First-principles data

We ran r2SCAN on ordered In1.5Al0.5NAs [Pm, monoclinic] (on the lattice of Ga3AlN2As2) (remark: doubtful: a label or description may not fit the structure that was computed) and found that its mean distance from the In site to its first shell of neighbours is 2.234 Å.

We ran PBEsol on In6STe2 [C2/m, monoclinic] and found that its mean distance from the In site to its first shell of neighbours is 3.365 Å.

When Ag2AuIn6Pd [P2, monoclinic] is calculated with r2SCAN, the mean distance from the In site to its first shell of neighbours is 2.992 Å.

When BIn2NP2 [Cm, monoclinic] is calculated with r2SCAN, the mean distance from the In site to its first shell of neighbours is 2.215 Å.

We ran PBEsol on In3S2Te2 [C2/m, monoclinic] and found that its mean distance from the In site to its first shell of neighbours is 2.658 Å.

We ran r2SCAN on Al2In2NP3 [P3m1, trigonal] (remark: doubtful: the result may have an error that comes from the set-up or the analysis) and found that its mean distance from the In site to its first shell of neighbours is 2.416 Å.